First-principles data

crystal  case  theory  remark  result
bare α-quartz SiO2(0001), closed by siloxane bridges  band of the antisymmetric C-H stretch of CH3 bonded to N (the higher in wavenumber of 2 such; one mode per cell) at the reacting site after the step SiMe3(NMe2) → SiMe3* + NMe2*, 1.4 nm² cell  rev-vdW-DF2  such values missed their lab check in r2SCAN+rVV10; the product may have lower forms  harmonic wavenumber 3049 cm-1
hydroxyl-terminated monoclinic HfO2(-111) with 2.3 terminal and 2.3 bridged OH per nm²  band of the umbrella of CH3 bonded to C (mixed with the bend of CH bonded to two C and Ru; C-C stretch of CH bonded to two C and Ru; one mode per cell) at the reacting site after the step O-H* + Ru(EtCp)(dmpd) → O-Ru(EtCp)* + Hdmpd (dmpd = 2,4-dimethylpentadienyl), A_cell = 1.3 nm²  DFT (PBEsol)  such values missed their lab check in r2SCAN+rVV10; the product may have lower forms  harmonic wavenumber 1333 cm-1
β-Si3N4(0001) with surface densities of 6.0 nm⁻² for NH2 and 6.0 nm⁻² for NH  band of the bend of NH bonded to two Si (the 3rd highest in wavenumber of 3 such; one mode per cell) at the reacting site after the step N-H* + Si(nPr)Cl3 → N-Si(nPr)Cl2* + HCl, A_cell = 1.5 nm²  r2SCAN+rVV10  such values missed their lab check in r2SCAN+rVV10; the product may have lower forms  harmonic wavenumber 921 cm-1; harmonic wavenumber with D in place of H 664 cm-1